DFT results

HSE06 (partly with r²SCAN force constants) + T-matrix and Boltzmann transport predicts that a Zn substitutional on C in zinc-blende SiC (charge state +1, 3 unpaired electrons, free-carrier scattering neglected, defect concentration 1 × 10²⁰ cm⁻³, T = 300 K, RTA) (remark: the same calculation in r2SCAN missed its lab check on dopants that give free carriers; the defect's scattering is probably a little low; leaves out scattering by the defect's spin or reorientation; may not be converged in the phonon mesh; from a small supercell, whose images affect the defect strongly) has a phonon frequency at 50% cumulative lattice thermal conductivity of 2.1 THz and a phonon MFP at 50% thermal conductivity accumulation of 2300 nm.

PBEsol (partly with r²SCAN force constants) + T-matrix and Boltzmann transport predicts that interstitial Mg in C (space group Fd-3m) (neutral, 1e20 defects/cm³, 300 K, relaxation-time approximation) (remark: the same calculation in r2SCAN missed its lab check; from a small supercell, whose images affect the defect strongly) has a phonon frequency at 50% cumulative lattice thermal conductivity of 3.6 THz and a phonon MFP at 50% thermal conductivity accumulation of 2600 nm.

PBEsol (partly with r²SCAN force constants) + T-matrix and Boltzmann transport predicts that a Cu substitutional on Al in corundum (Al2O3) (defect conc. 1E20/cm³, zero charge, 2 unpaired e⁻, temp. 300 K, relaxation-time approx.) (remark: the same calculation in r2SCAN missed its lab check; leaves out scattering by the defect's spin or reorientation) has a phonon frequency at 50% cumulative lattice thermal conductivity of 4.4 THz and a phonon MFP at 50% thermal conductivity accumulation of 51 nm.

PBEsol (partly with r²SCAN force constants) + T-matrix and Boltzmann transport predicts that Fe on In's site in ZnInGaO4 (space group R3m) (ordered model, neutral, 5 unpaired electrons, 1e20 defects/cm³, 300 K, relaxation-time approximation) (remark: the same calculation in r2SCAN missed its lab check; leaves out scattering by the defect's spin or reorientation; the real, disordered material conducts heat much less well) has a phonon frequency at 50% cumulative lattice thermal conductivity of 1.6 THz and a phonon MFP at 50% thermal conductivity accumulation of 190 nm.

PBEsol (partly with r²SCAN force constants) + T-matrix and Boltzmann transport gives a Be substitutional on B in cubic BN (charge state -1, free-carrier scattering neglected, defect concentration 1 × 10²⁰ cm⁻³, T = 300 K, RTA) (remark: the same calculation in r2SCAN missed its lab check on dopants that give free carriers; the defect's scattering is probably a little low) a phonon frequency at 50% cumulative lattice thermal conductivity of 9.6 THz and a phonon MFP at 50% thermal conductivity accumulation of 320 nm.